DFT results

Formula & System & Functional & Remark & ε(+1/0) − E$_{VBM}$ (monolayer WSe$_{2}$) [eV] \\
\hline
near-interface V_O, amorphous HfO$_{2}$ on 1L WSe$_{2}$ & 6.3 Å into the amorphous HfO2 from interface 2, at a site bonded to 3 Hf & r2SCAN+rVV10 & one site in one model; a metastable level in HSE06; the glass itself may hold the carrier; the same calculation in HSE06 missed its lab check & 1.13 \\